First-principles data

## rhombohedral NiCoSi4 (R-3m, #166), neutral Ni vacancy, pure-element reservoirs, 24-atom supercell
PET-OMat-S (machine-learned potential) results
ΔE_f: 2.73 eV

## monoclinic AlScIn2O6 (Cm, #8)
PW91 results
mean atomic volume: 12.3 Å³/atom

## monoclinic In5Ag2(100) slab (C2/m, #12), thickness t = 10.0 Å
DFT-PBEsol results
remark: doubtful: the cells may differ in a second way, such as a distortion that only some of them made, so their differences needn't come from the stated change
work function Φ: 3.91 eV

## rhombohedral BiMnSbTe4 (R3m, #160)
PET-OMat-S+D3(BJ) (machine-learned potential) results
VRH shear modulus G: 18.95 GPa
aggregate Young's modulus Y (VRH): 48.75 GPa
single-crystal elastic constant C11: 66.06 GPa
single-crystal elastic constant C12: 24.39 GPa
single-crystal elastic constant C13: 27.78 GPa
single-crystal elastic constant C33: 51.93 GPa

## layered CoLiO2(11-20) slab (R-3m, #166), thickness t = 5.6 Å
RPBE results
work function Φ: 4.04 eV
expt.: CoLiO2 (R-3m): work function 4.36 eV (p-type)

## MnPdTe2 (P-3m1), (11-20) surface, 4.1 Å film
DFT-PBEsol results
DOS within ~0.2 eV of E_F: 0.645 states/eV per atom
spin polarization near E_F: 68.75 %
maximum spin magnetic moment on a single atom: 3.425 μB

## orthorhombic AgPdMg2 (Cmmm, #65), Au atom occupying an Ag lattice site, doped at 1 in 8, biaxially strained by +1.2% in the (110) plane
PET-OMAD-S (machine-learned potential) results
ΔE_sub: -0.74 eV

## tetragonal AlIn5P6 (P-4m2, #115), neutral In vacancy (site 3 of 3), pure-element reservoirs, 24-atom supercell
DFT-PBE results
ΔE_f: 4.20 eV

## Au4In3Sn (Pmm2)
DFT-PBE results
DOS within ~0.4 eV of E_F: 0.336 states/eV per atom

## monoclinic PtCoGeSi(001) slab (P2_1, #4), thickness t = 5.5 Å
DFT-PBE results
remark: doubtful: it includes the strain energy of another functional's geometry
surface energy per unit area: 1.04 J/m²

## monoclinic Pt2TiZrSi4 (Pm, #6), neutral Zr vacancy, supercell of 32 atoms
DFT-r2SCAN results
remark: doubtful: the average over energy may be far from the value at the Fermi level itself, and can even change the other way
DOS within ~0.4 eV of E_F: 0.391 states/eV per atom

## trigonal AlMn8Zr3 (P3m1, #156)
DFT-PBEsol results
DOS within ~0.4 eV of E_F: 1.232 states/eV per atom